When Ba3Si4P6 (space group P21/m) is calculated with HSE06 with spin-orbit coupling where it matters, at 300 K, the HSE06 electron DOS mass is 0.67 m0.

When Ga3CuP2S2 (space group Pm) (carriers: electrons) is calculated with HSE06 with spin-orbit coupling where it matters, at 300 K, the HSE06 electron DOS mass is 0.22 m0.

When LuZn2AuTe4 (space group R3m) (carriers: electrons) is calculated with HSE06 with spin-orbit coupling where it matters, at 300 K, the HSE06 electron DOS mass is 2.20 m0.

When 2H-WSe2 (space group P63/mmc) is calculated with HSE06 with spin-orbit coupling where it matters, at 300 K, the HSE06 electron DOS mass is 1.55 m0.

When LuAgZn2Te4 (space group R3m) is calculated with HSE06 with spin-orbit coupling where it matters, at 300 K, the HSE06 electron DOS mass is 1.73 m0.

When InAsSe3 (space group R3m) is calculated with HSE06 with spin-orbit coupling where it matters, at 300 K, the HSE06 electron DOS mass is 0.24 m0.

When SiP (space group P63/mmc) is calculated with HSE06 with spin-orbit coupling where it matters, at 300 K, the HSE06 electron DOS mass is 1.12 m0.

When GaBeAsTe (space group P3m1) is calculated with HSE06 with spin-orbit coupling where it matters, at 300 K, the HSE06 electron DOS mass is 0.12 m0.

We ran HSE06 with spin-orbit coupling where it matters, at 300 K on CdIn3AsSe4 (space group C2221) and found that its HSE06 electron DOS mass is 0.12 m0.

When HgS (space group Pnma) is calculated with HSE06 with spin-orbit coupling where it matters, at 300 K, the HSE06 electron DOS mass is 1.20 m0.

We ran HSE06 with spin-orbit coupling where it matters, at 300 K on AlBa3Sb3 (space group Cmce) and found that its HSE06 electron DOS mass is 0.56 m0.

We ran HSE06 with spin-orbit coupling where it matters, at 300 K on GaTlF6 (space group R-3) and found that its HSE06 electron DOS mass is 0.57 m0.

We ran HSE06 with spin-orbit coupling where it matters, at 300 K on Cd5OS4 (space group I-4m2) and found that its HSE06 electron DOS mass is 0.17 m0.

We ran HSE06 with spin-orbit coupling where it matters, at 300 K on GaZnYLaGeAsO2 (space group R3m) and found that its HSE06 electron DOS mass is 1.36 m0.

When Be3SiP2Se2 (space group P-4m2) is calculated with HSE06 with spin-orbit coupling where it matters, at 300 K, the HSE06 electron DOS mass is 0.61 m0.

When CuTeBr (space group P4122) (carriers: electrons) is calculated with HSE06 with spin-orbit coupling where it matters, at 300 K, the HSE06 electron DOS mass is 0.51 m0.

When ZnInNS (space group Pmn21) is calculated with HSE06 with spin-orbit coupling where it matters, at 300 K, the HSE06 electron DOS mass is 0.14 m0.

When thortveitite-type In2Si2O7 is calculated with HSE06, the HSE06 electron DOS mass is 0.38 m0, the HSE06 conduction-band complexity factor is 1, the m_e* (HSE06, lightest direction) is 0.37 m0, the HSE06 conduction-band effective mass in the heavy-mass direction is 0.43 m0, the assured electron Fermi-surface complexity factor N_v*K* at the HSE06 level is 1 and the assured m*_DOS,e (HSE06) is 0.38 m0.

We ran HSE06 on ZnO2 (space group Pa-3) and found that its HSE06 electron DOS mass is 9.66 m0, its HSE06 conduction-band complexity factor is 12.6, its m_e* (HSE06, lightest direction) is 1.78 m0, its HSE06 conduction-band effective mass in the heavy-mass direction is 1.78 m0, its HSE06 minimum direct CB1–CB2 splitting near the CBM is 0.50 eV and its assured electron Fermi-surface complexity factor N_v*K* at the HSE06 level is 12.6.

We ran HSE06 with spin-orbit coupling where it matters, at 300 K on CuHg2GaS4 (space group I-4) and found that its HSE06 electron DOS mass is 0.12 m0.

When Bi2S3 (space group R-3m) is calculated with HSE06, the HSE06 electron DOS mass is 0.30 m0, the HSE06 conduction-band complexity factor is 1.4, the m_e* (HSE06, lightest direction) is 0.17 m0, the HSE06 conduction-band effective mass in the heavy-mass direction is 1.22 m0, the HSE06 minimum direct CB1–CB2 splitting near the CBM is 1.43 eV and the assured electron Fermi-surface complexity factor N_v*K* at the HSE06 level is 1.4.

We ran HSE06 with spin-orbit coupling where it matters, at 300 K on Zn2CuYTe4 (space group R3m) and found that its HSE06 electron DOS mass is 1.37 m0.

When chalcopyrite BeGeP2 is calculated with HSE06 with spin-orbit coupling where it matters, at 300 K, the HSE06 electron DOS mass is 0.64 m0.

When KBC5 (space group P-6m2) (carriers: electrons) is calculated with HSE06 with spin-orbit coupling where it matters, at 300 K, the HSE06 electron DOS mass is 1.06 m0.

We ran HSE06 with spin-orbit coupling where it matters, at 300 K on HgTe (space group Pnma) (carriers: electrons) and found that its HSE06 electron DOS mass is 0.83 m0.

We ran HSE06 with spin-orbit coupling where it matters, at 300 K on MgAg2Te2 (space group Fdd2) (carriers: both) and found that its HSE06 electron DOS mass is 0.12 m0 and its valence-band DOS effective mass m_d* from HSE06 is 0.46 m0.

We ran HSE06 with spin-orbit coupling where it matters, at 300 K on YLi2KP2 (space group P-3m1) and found that its HSE06 electron DOS mass is 4.01 m0.

We ran HSE06 with spin-orbit coupling where it matters, at 300 K on TiHf2S6 (space group C2/m) (carriers: electrons) and found that its HSE06 electron DOS mass is 1.63 m0.

We ran HSE06 with spin-orbit coupling where it matters, at 300 K on Ge2SeS (space group P21/m) and found that its HSE06 electron DOS mass is 2.28 m0.

When GaSiS (space group R-3m) is calculated with HSE06 with spin-orbit coupling where it matters, at 300 K, the HSE06 electron DOS mass is 0.22 m0.

We ran HSE06 with spin-orbit coupling where it matters, at 300 K on ordered Hf0.5Zr0.5S3 (space group Pm) and found that its HSE06 electron DOS mass is 1.52 m0.

When Sn5PoTe4 (space group I4/m) (carriers: electrons) is calculated with HSE06 with spin-orbit coupling where it matters, at 300 K, the HSE06 electron DOS mass is 1.08 m0.